Simulation summary

Crystal	Symmetry	Case	observed	Theory	Remark	Result
ordered InAl₀.₅Ga₀.₅O₃	R3	under biaxial strain of +2.4% in the (0001) plane	-	PET-OMAD-S+D3(BJ) (machine-learned potential)	-	energy relative to the unstrained cell 15.25 meV/atom; mean in-plane stress, positive in tension 9.230 GPa
Ir₃AgCu₄Al₈	Cm	under biaxial strain of +1% in the (100) plane	-	GGA-PBE	-	lattice constant a 17.25 Å; lattice constant b 4.259 Å; lattice constant c 7.351 Å; density 7.800 g/cm³; mean distance to the nearest neighbour 2.511 Å; shortest distance from Al to its first shell of neighbours 2.452 Å
KLaTi2O6	Fm-3m	-	-	B3LYP	-	calculated smallest direct gap 3.623 eV
Lu₄Ti₃O₁₂	R-3	-3% equibiaxial strain in (0001), other strain components zero	-	r²SCAN	doubtful	electron effective mass 1.62 electron masses
hafnium silicate (HfSiO₄)	F-43m	-	-	r²SCAN	-	electron effective mass 0.64 electron masses
GeSiO4	P-421m	+1% uniaxial strain along [001]	-	rigid-ion Morse (force field)	-	energy relative to the unstrained cell 1.177 meV/atom; uniaxial stress, positive in tension 4.263 GPa
ZnSe	F-43m	on the lattice of ZnS	unstrained ZnSe (cubic, F-43m): static permittivity 9.1 (300 K)	GGA-PBEsol	-	static dielectric constant 8.8
galena (lead sulfide)	-	at p = 2 GPa	PbS (cubic, Fm-3m) at ambient pressure: a = 5.936 Å (299 K), density 7.6 g/cm³ (298 K)	GGA-PBEsol	-	lattice constant a 5.840 Å; density 7.977 g/cm³; mean distance to the nearest neighbour 2.920 Å; mean distance from the Pb site to its 6 nearest neighbours 2.920 Å
Ba₂SnTiO₆	P4/mmm	uniaxially strained by +2% along [100]	-	GGA-PBE	-	energy relative to the unstrained cell 3.308 meV/atom; uniaxial stress, positive in tension 3.889 GPa
ordered ZnZr₀.₅Ti₀.₅O₃	C2/m	under biaxial strain of -1% in the (001) plane	-	HSEsol	-	calculated smallest direct gap 4.056 eV
beta-germanium nitride	-	-	-	GGA-PBE	-	calculated band gap 2.00 eV
ScLuO₃	P-3m1	-	-	GGA-PBE	-	hole mass (harmonic mean over directions) 0.879 m_e